Calculated properties

According to ωB97M-V//r²SCAN+rVV10, H2S adsorbed on hydroxylated α-Al2O3(1-102), with 4.1 terminal OH and 4.1 bridging OH per nm² (coverage 0.82 per nm², reacted: split into SH (on Al) and H (on O), 1 S-H bond opened) (remark: not checked against measurements; other products may be lower) has a reactive adsorption energy from the gas (negative if exothermic) of -1.54 eV.
According to DD-r²SCAN, substitutional P on the O site (PO) in InGaZnO4 (P2/m, monoclinic) (cation-ordered structure, O site coordinated by 3 In + 1 Zn, average distance 2.12 Å, total magnetic moment 0 μB for q = +7 and 1 μB for q = +6, metastable configuration for q = +6) (remark: it has rearranged away from the named sites; one charge is never the lowest (negative U); an unsure charge correction) has a trap level E_t − E_v (7+/6+) of 2.21 eV and a trap depth E_c − E_t (7+/6+) of 1.87 eV.
According to r²SCAN+rVV10//rev-vdW-DF2, the reaction CH3NCH2* → CH3NCH* + H* on Mo/Si-terminated tetragonal MoSi2(110) (remark: the same calculation in rev-vdW-DF2 missed its lab check) has an activation energy from the adsorbed reactant of 0.68 eV and a TS energy vs. gas-phase reactant of -1.68 eV.
According to PBE0-D3(BJ)/SMD//B3LYP-D4 with 12 explicit outer waters, the aqueous half-reaction [Cu(OH)4]⁻ + e⁻ ⇌ [Cu(OH)4]²⁻ (remark: the method's mean absolute error on like measurements is 0.19 V) has a standard electrode potential vs SHE of 1.25 V.
At the LAK on r²SCAN geometries level, an O atom (bonded to 3 In at 2.02 to 2.18 Å) in amorphous In-Zn oxide (In:Zn = 5:1) (defect-free, quenched sample 1) (remark: such values missed their lab check; a learned potential made the glass) shows a ¹⁷O quadrupolar coupling constant C_Q of 4.27 MHz.
According to HSE06//r²SCAN+rVV10, the reaction HCl(g) → HCl(surface, split or whole) on (-111) surface of monoclinic HfO2, bare at first, then loaded with 6.9 HCl per nm² (in-plane supercell area: 1.31 nm2) (remark: not checked against measurements; a rebuilt layer, which a real surface needn't reach) has an average ΔE of reaction over the coverage range from zero to the present coverage of -1.19 eV and a mean differential reaction energy over the coverage step from 5.3 per nm² to this coverage of -0.53 eV.
According to rev-vdW-DF2, an adlayer of Cp on Si-terminated NbSi2(10-12) (periodic surface cell of 1.53 square nanometres) (remark: not checked against measurements; the surface itself rearranges) has a ΔE_f per adsorbate at 5.2 nm^-2 vs. CH4(g) and H2(g), mean of 5.89 eV and a ΔE_f per adsorbate at 5.9 nm^-2 vs. CH4(g) and H2(g), mean of 6.09 eV.
At the transition-state theory on rev-vdW-DF2//r²SCAN+rVV10 level, RuO4 adsorbed on a full inhibitor layer of acetylacetone (enol) (bound by Hacac → C5H7O2* + ½ H2; 3.4 per nm²) on clean (100)-oriented TiN surface (1.78 nm² periodic slab model) (remark: not checked against measurements; each molecule is taken to wait as the bound ion; it binds more strongly between the inhibitors; its electronic state is in doubt; the adsorbed precursor is ionized, so this holds only at about one per cell; with estimated vibrations) shows an E_a(molecular desorption, 250 °C) in the Arrhenius rate law of 1.25 eV, a base-10 logarithm of the rate constant for desorption of the intact molecule in s⁻¹ at 150 °C of 0.5, a base-10 logarithm of the rate constant for desorption of the intact molecule in s⁻¹ at 250 °C of 3.3 and a base-10 logarithm of the rate constant for desorption of the intact molecule in s⁻¹ at 350 °C of 5.3.
At the PBE0-D3(BJ)//ωB97X-D3(BJ) level, the gas-phase dissociative ionization e⁻ + GaMe2(OtBu) → GaMe2⁺ + OtBu + 2 e⁻ (remark: not checked against measurements) shows a thermodynamic threshold (T = 0 K) of 9.84 eV.
At the rev-vdW-DF2//r²SCAN+rVV10 level, the reaction Ru(C6H6)(chd) → C12H13Ru* + H* (by C-H scission; Ru(C6H6)(chd) = (benzene)(1,3-cyclohexadiene)ruthenium) at a full inhibitor layer of bis(dimethylamino)dimethylsilane (bound by SiMe2(NMe2)2 → SiC6H17N2* + ½ H2; 1.9 per nm²), less one molecule per cell, on bare Ru(0001) (1.57 nm² cell) (remark: not checked against measurements) shows an energy change of reaction from isolated reactants to adsorbed products of -2.04 eV.
At the LAK on r²SCAN geometries level, an O atom (bonded to 3 Ga at 1.86 to 2.16 Å) in non-crystalline Ga2O3 (defect-free quenched configuration #4) (remark: such values missed their lab check; a learned potential made the glass) shows a ¹⁷O quadrupolar coupling constant C_Q of 3.21 MHz.
According to RPA@PBEsol//r²SCAN+rVV10, AlMe3 adsorbed on bare Cu(100) (molecular adsorption, coverage 0.99 nm⁻²) (remark: not checked against measurements; counts from the monomer, though the vapour can be largely dimers) has an energy of adsorption, negative when adsorption is favorable of -0.67 eV.
According to r²SCAN+rVV10, the etch step (*Ge)2(*GeCl)GeCl + H2O(g) → (*Ge)2GeCl(OH) + *GeHCl (H2O breaking the Ge-Ge dimer bond) on chlorine-passivated Ge(100)-2×1 surface with one chlorine atom on each dimer atom (lateral cell size: 1.28 nm²) (remark: its k-points omit Γ, so the gap may be too wide) has a vacuum-referenced highest occupied eigenvalue of the slab prior to the step of -6.41 eV and a slab LUMO energy vs. vacuum before the reaction step of -5.10 eV.
At the DFT-HSE06 level, substitutional Au on the Si site (AuSi) in α-quartz SiO2 (charge -2, spin 1/2, about C1 symmetry, nucleus: O with 1 Si at 1.57 Å and 1 Au at 1.97 Å, 1.97 Å from the atom with the most spin, the lower in isotropic coupling's size of 2 such) shows a principal component of A(¹⁷O) with the smallest absolute value of -1.80 MHz, a ¹⁷O principal hyperfine coupling constant (middle by magnitude) of -2.43 MHz, a largest-magnitude principal value of the ¹⁷O hyperfine tensor of -31.7 MHz and a core-polarization contribution to the ¹⁷O isotropic hyperfine coupling constant of 7.06 MHz.
According to LAK on r²SCAN geometries, an O atom (bonded to 2 In and 1 Ga; 2.81 Å from the defect) at interstitial H (charge +1; as a hydroxyl; nearest metals Ga at 2.4 Å, In at 2.7 Å, In at 2.8 Å, Ga at 2.9 Å and Zn at 3.0 Å) in amorphous In-Ga-Zn oxide (In:Ga:Zn = 2:1:1) (remark: such values missed their lab check; a learned potential made the glass) has a ¹⁷O quadrupolar coupling constant C_Q of 4.60 MHz.
At the HSE06 on r²SCAN geometries level, an In atom (neighbours O at 2.04, 2.12, 2.20 and 2.27 Å; nearest metal Zn at 2.99 Å; 2.3 Å from the defect) with the most spin in its sphere at an O vacancy (charge +1; the missing O was bonded to 1 In and 2 Zn; nearest metals Zn at 2.0 Å, Zn at 2.3 Å, In at 2.3 Å, Ga at 3.3 Å and Ga at 3.5 Å) in amorphous In-Ga-Zn-O (In:Ga:Zn = 1:1:2) (remark: not checked against measurements; a learned potential made the glass; it may ionize in a larger cell; this method's Ga and In couplings were 30 to 70% too small in two measured radicals; the isotropic part lacks core polarization; this form is never the stable one in HSE06) shows a ¹¹⁵In isotropic hyperfine coupling constant of 2598 MHz, a smallest-magnitude principal value of the ¹¹⁵In hyperfine tensor of 2553 MHz, an A_mid(¹¹⁵In) (hyperfine principal value of intermediate magnitude) of 2555 MHz and an A_max(¹¹⁵In) (hyperfine principal value of largest magnitude) of 2685 MHz.